Computed values

yttrium- and scandium-doped Pca2_1 HfO₂ with the two dopants on 3.12% and 3.12% of the cation sites respectively and 1.56% of the O sites vacant for charge compensation, σ = 0, Hf₃₀YScO₆₃ SQS (one configuration), monodomain, direction 1 = longest axis, direction 3 = +P defined from the fluorite structure by LDA (remark: not checked against measurements) => stiffness tensor element c11 411 GPa, stiffness tensor element c22 403 GPa, stiffness tensor element c33 397 GPa, stiffness tensor element c23 139 GPa, stiffness tensor element c13 135 GPa, stiffness tensor element c12 168 GPa
polar o-Hf₀.₅Zr₀.₅O₂ with 6.25% of the cations replaced by Ga and 1.56% of the O sites left vacant as compensation, coherently strained (001) film, -3% biaxial, disorder represented by one Hf₁₅Zr₁₅Ga₂O₆₃ quasirandom cell, single ferroelectric domain, 1-axis long, 3-axis parallel to the fluorite-referenced polarization by r²SCAN (remark: not checked against measurements) => stiffness tensor element c11 432 GPa, stiffness tensor element c22 409 GPa, stiffness tensor element c33 437 GPa, stiffness tensor element c23 166 GPa, stiffness tensor element c13 129 GPa, stiffness tensor element c12 209 GPa
polar orthorhombic (Pca21) ZrO2 with La on 3.12% of the cation sites, Ga on 3.12% of the cation sites and compensating vacancies on 1.56% of the O sites, stress-free, one quasi-random Zr30LaGaO63 cell, single domain, axis 1 the long one and 3 along the polarization as counted from fluorite by r2SCAN+rVV10 (remark: not checked against measurements) => stiffness tensor element c11 349 GPa, stiffness tensor element c22 338 GPa, stiffness tensor element c33 334 GPa, stiffness tensor element c23 106 GPa, stiffness tensor element c13 99 GPa, stiffness tensor element c12 132 GPa
polar orthorhombic (Pca21) Hf0.5Zr0.5O2 with Ce on 6.25% of the cation sites, (001) film at -1% biaxial strain, one quasi-random Hf15Zr15Ce2O64 cell, single domain, axis 1 the long one and 3 along the polarization as counted from fluorite by r²SCAN (remark: not checked against measurements) => stiffness tensor element c11 400 GPa, stiffness tensor element c22 401 GPa, stiffness tensor element c33 403 GPa, stiffness tensor element c23 142 GPa, stiffness tensor element c13 125 GPa, stiffness tensor element c12 168 GPa
polar orthorhombic (Pca21) Hf0.5Zr0.5O2 with Ce on 12.5% of the cation sites, (111) film at 0% biaxial strain, one quasi-random Hf14Zr14Ce4O64 cell, single domain, axis 1 the long one and 3 along the polarization as counted from fluorite by r2SCAN+rVV10 (remark: not checked against measurements) => stiffness tensor element c11 362 GPa, stiffness tensor element c22 388 GPa, stiffness tensor element c33 380 GPa, stiffness tensor element c23 136 GPa, stiffness tensor element c13 119 GPa, stiffness tensor element c12 147 GPa
wurtzite ZnO with Mg on 25% of the cation sites, with the dopants filling adjacent basal planes in turn, stress-free, Zn36Mg12O48 cell, single domain by r2SCAN+rVV10 (remark: not checked against measurements) => stiffness tensor element c11 210 GPa, stiffness tensor element c12 127 GPa, stiffness tensor element c13 111 GPa, stiffness tensor element c33 203 GPa, stiffness tensor element c44 41 GPa
wz-AlN with a cation-site Sc concentration of 33.3%, single-domain (0001) epitaxial film, -1% biaxial strain, alloy modeled by one Al₃₂Sc₁₆N₄₈ SQS by r2SCAN+rVV10 (remark: not checked against measurements) => stiffness tensor element c11 322 GPa, stiffness tensor element c12 158 GPa, stiffness tensor element c13 137 GPa, stiffness tensor element c33 236 GPa, stiffness tensor element c44 96 GPa
wurtzite GaN with Li on 4.17% of the cation sites and Nb on 4.17% of the cation sites, stress-free, one quasi-random Ga44Li2Nb2N48 cell, single domain by HSE06 (remark: not checked against measurements) => stiffness tensor element c11 337 GPa, stiffness tensor element c12 128 GPa, stiffness tensor element c13 96 GPa, stiffness tensor element c33 356 GPa, stiffness tensor element c44 92 GPa
polar orthorhombic (space group No. 29) HfO₂ with Sc on 6.25% of cation sites, compensating V_O on 1.56% and uncompensated V_O on 3.12% of O sites, σ = 0, Hf₃₀Sc₂O₆₁ SQS (one configuration), monodomain, direction 1 = longest axis, direction 3 = +P defined from the fluorite structure by LDA (remark: not checked against measurements) => stiffness tensor element c11 398 GPa, stiffness tensor element c22 386 GPa, stiffness tensor element c33 375 GPa, stiffness tensor element c23 135 GPa, stiffness tensor element c13 132 GPa, stiffness tensor element c12 165 GPa
wz-Al₀.₆₇Sc₀.₃₃N with a cation-site B concentration of 8.33%, single-domain (0001) epitaxial film, +3% biaxial strain, alloy modeled by one Al₂₈Sc₁₆B₄N₄₈ SQS by PBEsol (remark: not checked against measurements) => stiffness tensor element c11 267 GPa, stiffness tensor element c12 133 GPa, stiffness tensor element c13 126 GPa, stiffness tensor element c33 116 GPa, stiffness tensor element c44 116 GPa
yttrium- and scandium-doped Pca2_1 HfO₂ with the two dopants on 6.25% and 6.25% of the cation sites respectively and 3.12% of the O sites vacant for charge compensation, σ = 0, Hf₂₈Y₂Sc₂O₆₂ SQS (one configuration), monodomain, direction 1 = longest axis, direction 3 = +P defined from the fluorite structure by LDA (remark: not checked against measurements) => stiffness tensor element c11 392 GPa, stiffness tensor element c22 389 GPa, stiffness tensor element c33 395 GPa, stiffness tensor element c23 138 GPa, stiffness tensor element c13 136 GPa, stiffness tensor element c12 163 GPa
polar orthorhombic (Pca21) ZrO2 with Al on 6.25% of the cation sites and compensating vacancies on 1.56% of the O sites, (111) film at 0% biaxial strain, one quasi-random Zr30Al2O63 cell, single domain, axis 1 the long one and 3 along the polarization as counted from fluorite by LDA (remark: not checked against measurements) => stiffness tensor element c11 347 GPa, stiffness tensor element c22 389 GPa, stiffness tensor element c33 389 GPa, stiffness tensor element c23 135 GPa, stiffness tensor element c13 117 GPa, stiffness tensor element c12 141 GPa
polar orthorhombic (Pca21) Hf0.5Zr0.5O2 with Mo on 12.5% of the cation sites and compensating vacancies on 6.25% of the cation sites, stress-free, one quasi-random Zr14Hf12Mo4O64 cell, single domain, axis 1 the long one and 3 along the polarization as counted from fluorite by r²SCAN (remark: not checked against measurements; the polar phase is strongly distorted) => stiffness tensor element c11 166 GPa, stiffness tensor element c22 276 GPa, stiffness tensor element c33 269 GPa, stiffness tensor element c23 101 GPa, stiffness tensor element c13 36 GPa, stiffness tensor element c12 85 GPa
wurtzite-type Al₀.₆₇Sc₀.₃₃N with zinc substituted on 8.33% and silicon on 8.33% of the cation sites, zero stress, single Al₂₄Sc₁₆Si₄Zn₄N₄₈ SQS, monodomain state by PBEsol (remark: not checked against measurements) => stiffness tensor element c11 285 GPa, stiffness tensor element c12 144 GPa, stiffness tensor element c13 130 GPa, stiffness tensor element c33 185 GPa, stiffness tensor element c44 88 GPa
wurtzite-type AlN with zinc substituted on 25% and hafnium on 25% of the cation sites, zero stress, single Al₂₄Zn₁₂Hf₁₂N₄₈ SQS, monodomain state by HSE06 (remark: not checked against measurements) => stiffness tensor element c11 282 GPa, stiffness tensor element c12 139 GPa, stiffness tensor element c13 124 GPa, stiffness tensor element c33 194 GPa, stiffness tensor element c44 89 GPa
wurtzite Al0.67Sc0.33N with In on 2.08% of the cation sites, stress-free, one quasi-random Al31Sc16InN48 cell, single domain by r2SCAN+rVV10 (remark: not checked against measurements) => stiffness tensor element c11 309 GPa, stiffness tensor element c12 150 GPa, stiffness tensor element c13 134 GPa, stiffness tensor element c33 208 GPa, stiffness tensor element c44 101 GPa